First-principles data

With rMS-RPBEl, we obtain for WSi2C3 in I-4m2, tetragonal a mean density of states in a window of roughly ±0.2 eV centred on E_F of 0.539 states/eV per atom.
Calculations on a gallium dopant on a zinc site (site 1 of 2) in CdZn2Se3 in P3m1, trigonal (substituted fraction x = 1/8) with r2SCAN+rVV10 (remark: doubtful: it includes the strain energy of another functional's geometry) yield a substitution energy E_sub of 1.39 eV.
Calculations on the YCoGe2 (100) surface in Cmcm, orthorhombic (4.1 Å thin film) with DFT-r2SCAN yield an average distance from each atom to its closest neighbor of 2.485 Å, a z_max − z_min of the slab's atomic positions of 3.010 Å and a closest atom–atom distance of 2.359 Å.
With DFT-r2SCAN, we obtain for the (001) surface of Cs2PuO2Cl4 in C2/m (11.8 Å film) a highest spin magnetic moment among all atomic sites of 2.254 μ_B.